1. CoCsPO4 (P2_1): PBE+U lattice parameter along the a axis 9.361 Å, cell parameter along the b axis 5.537 Å, lattice parameter c 9.412 Å, lattice parameter β (conventional cell) 90.30 °
2. GaSbP2 (P3m1), using the GaAlP2 cell parameters: PBE+D3(BJ) near-Fermi-level density of states (DOS, window half-width ≈ 0.2 eV) 0.416 states/eV per atom
3. Ti3NbO8 (C2/m), -1.2% isotropic strain within the (001) plane: PET-OMat-S (machine-learned potential) E_strain 3.011 meV per atom, mean in-plane normal stress in the tension-positive convention -3.587 GPa
4. AlGaS3 (R-3): SevenNet-l3i5 (machine-learned potential) heat of formation -0.8 eV per atom
5. CrMo3N4 (C2/m), P = 10 GPa: r²SCAN near-Fermi-level density of states (DOS, window half-width ≈ 0.4 eV) 0.394 states/eV per atom
6. CrOBr, 2D sheet: GGA-PBEsol maximum site-projected spin moment 2.394 Bohr magnetons
7. SnMg2SiO6 (R3): SevenNet-0 (machine-learned potential) (remark: without LO-TO splitting) top zone-centre optical mode 675 cm^-1
8. Cd4STe2Se (Pmm2): r²SCAN calculated E_g^dir 0.912 eV
9. NiY3O6 (Cmc2_1): r²SCAN net spin moment 0.3 μB/atom
10. MnCdGeO5 (C2/c): PBE+U heat of formation -1.8 eV per atom
11. Cd4SeTe3 (Pmm2): GGA-PBE volume 35 Å^3/atom
12. Al3Zn2 (C2/m): MACE-MPA-0 (machine-learned potential) volume 16 Å^3/atom
13. Mo4TaSc (F-43m): GGA-PBE volume 18 Å^3/atom
14. Hf3S4Se2, 2D sheet, -0.75% equibiaxial in-plane strain: WC (remark: doubtful) EA 5.0 eV
15. Ni3Au (Pm-3m): LDA net spin moment 0.4 μB/atom; vs measured: Ni0.75Au0.25 (alloy, Fm-3m): saturation moment per atom 0.32 μB (quenched solid solution, from saturation magnetisation extrapolated to 0 K)
16. MoSnS2Se2, 2D sheet: LDA WF 5.9 eV